Simulation summary

compound	space group	functional	remark	result	measured
As$_2$Te$_3$(201)/AlSb(110) interface	-	r²SCAN+rVV10 with HSE06 band edges	-	valence band offset E$_v$(As$_2$Te$_3$) − E$_v$(AlSb) -0.249 eV; conduction band offset E$_c$(As$_2$Te$_3$) − E$_c$(AlSb) -1.14 eV	-
Ge–AlAs heterointerface, strained to GaAs (110)	-	HSE06 + spin-orbit coupling	-	valence band offset E$_v$(Ge) − E$_v$(AlAs) 1.26 eV; calculated energy gap of Ge 0.711 eV; calculated energy gap of AlAs 1.97 eV	the interface of Ge with AlAs: valence band offset = 0.95 eV (in size, amorphous Ge deposited on AlAs(110), photoemission)
Cu(110) on Ca$_3$SnO(110)	-	r²SCAN+rVV10	-	minimum atom–atom distance between film and substrate 2.48 angstrom; dipole-induced potential shift at the interface 2.25 eV	-
Im-3m Na(110) on P-4m2 AlGaAs2(100) [zincblende (110)]	-	r²SCAN+rVV10 with HSE06 band edges	this method failed a lab check: a barrier's change between two metals on one substrate	Φ$_{Bn}$ 0.749 eV; Φ$_{Bp}$ 1.00 eV	-
InGaN$_2$(110) [wurtzite (10-10)] on BaGeO$_3$(001)	-	r²SCAN+rVV10	-	separation work 1.33 J m-2; minimum atom–atom distance between film and substrate 1.96 angstrom; dipole-induced potential shift at the interface 1.65 eV	-
NdB$_6$(111) on Ag$_2$SeO$_4$(001)	-	r²SCAN+rVV10	this method failed a lab check: work of separation	separation work 1.43 J m-2	-
BaNiF$_6$(11$\bar{2}$0)/NaRhO$_2$(10$\bar{1}$4) interface	-	r²SCAN+rVV10 with HSE06 band edges	-	valence band offset E$_v$(BaNiF$_6$) − E$_v$(NaRhO$_2$) -2.53 eV; conduction band offset E$_c$(BaNiF$_6$) − E$_c$(NaRhO$_2$) -1.79 eV	-
PbS(100) on SiO$_2$(001) (I$\bar{4}$2d)	-	r²SCAN+rVV10	-	minimum atom–atom distance between film and substrate 2.10 angstrom	-
double-layer Sb	-	r²SCAN+rVV10	this method failed a lab check: normal stiffness	normal interface stiffness (K$_{nn}$) 74.5 GPa/nm	-
YPt$_3$(111) on KAlF$_4$(102)	-	r²SCAN+rVV10	-	minimum atom–atom distance between film and substrate 2.27 angstrom; dipole-induced potential shift at the interface 1.20 eV	-
Ga$_4$SnO$_8$	C2/m	HSE06 with spin-orbit coupling where it matters, over all directions	-	effective mass of electrons 0.29 m_0	-
W(100)–ML PdSe$_2$ interface	-	r²SCAN+rVV10 with HSE06 band edges	the sheet didn't stay whole; this method failed a lab check: a barrier's change between two contacts, against spectra	Φ$_{Bn}$ 0.943 eV; Φ$_{Bp}$ 1.30 eV	-
MoSi$_2$(001) on Cu$_3$VSe$_4$(100)	-	r²SCAN+rVV10	-	minimum atom–atom distance between film and substrate 2.25 angstrom; dipole-induced potential shift at the interface 0.307 eV	-
Ca$_5$As$_4$P$_4$	C2/m	DFT (r2SCAN)	-	mean atomic volume 23.9 Å^3/atom	-
P63/mmc Tc(10-10) on P21/c HfO2(11-1)	-	r²SCAN+rVV10 with HSE06 band edges	this method failed a lab check: a barrier's change between two metals on one substrate	Φ$_{Bn}$ 1.88 eV; Φ$_{Bp}$ 3.78 eV	-
Be(0001) on WC(10$\bar{1}$0)	-	r²SCAN+rVV10	-	separation work 4.33 J m-2; minimum atom–atom distance between film and substrate 1.71 angstrom; work function of Be minus that of WC -0.0962 eV	-